When CaSc2Ru [P4/mmm] is calculated with PET-OMat-S (machine-learned potential), the C44 is 21.24 GPa, the ν$_{VRH}$ is 0.291, the speed of sound (longitudinal, polycrystalline) is 4.731 km/s, the S-wave velocity of the polycrystalline material is 2.570 km/s and the Debye temperature Θ$_D$ from the average sound velocity is 295.9 K. When Mg$_2$SrZn$_2$ [C2/m] is calculated with r2SCAN meta-GGA, the calculated bandgap energy is 0.00 eV. We ran r2SCAN meta-GGA on As$_3$B$_4$In$_3$P$_4$ [R3m] and found that its density of states within about 0.4 eV of the Fermi energy is 0.172 states/eV per atom. When ordered In$_{0.25}$Al$_{0.75}$N [P3m1] is calculated with GLLB-SC, the calculated bandgap energy is 2.65 eV. When Co2RuSi2 [I4/mmm] (-1% biaxial strain in the (001) plane) is calculated with mBEEF, the density of states within about 0.2 eV of the Fermi energy is 0.975 states/eV per atom, the strain energy E$_s$ is 2.230 meV per atom and the mean in-plane normal stress in the tension-positive convention is -2.573 GPa. When magnesium telluride (MgTe) [C2/m] is calculated with rVV10, the unit-cell parameter a is 8.092 Å, the b lattice parameter is 4.672 Å, the lattice parameter c is 7.566 Å, the crystallographic density D$_x$ is 3.775 g cm⁻³, the average nearest-neighbor distance is 2.815 Å and the mean separation ⟨d⟩ between tellurium and its 4 closest neighbors is 2.843 Å. In the lab, MgTe (wurtzite, P63mc) shows a density of 3.85 g/cm³. We ran GGA-PBEsol on Na2BaSnBr6 [R3] and found that its lowest ω$_{opt}$(Γ) (< 0 if imaginary) is 39.70 cm^-1, its mean high-frequency relative permittivity is 3.640, its zero-frequency electronic refractive index (directional average) is 1.908 and its birefringence n$_∥$ − n$_⊥$ relative to the optic axis is -0.014. When TiAuGa [F-43m] is calculated with MACE-MPA-0 (machine-learned potential), the Hill shear modulus is 15.40 GPa, the Young's modulus (Voigt–Reuss–Hill average) is 44.04 GPa, the C11 is 122.3 GPa, the C12 is 96.68 GPa, the C44 is 17.43 GPa and the ν$_{VRH}$ is 0.430. We ran PET-OMat-S (machine-learned potential) on Mg2Ru2P [P4/mbm] and found that its lowest ω$_{opt}$(Γ) (< 0 if imaginary) is 90.75 cm^-1. When Y2AsTe [R-3m] is calculated with GGA-PBEsol, the average volume per atom is 25.9 Å³/atom. We ran r2SCAN meta-GGA on lutetium orthoniobate (LuNbO$_4$) [P4/nbm] (remark: without LO-TO splitting) and found that its ω$_{max}$(Γ) is 786 cm^-1. We ran GGA-PBEsol on Ge$_6$Nb$_2$Ta [C222] and found that its lowest ω$_{opt}$(Γ) (< 0 if imaginary) is 90.04 cm^-1, its e-ph coupling constant is 0.579 and its electron mean free path λ (300 K) is 4.453 nm.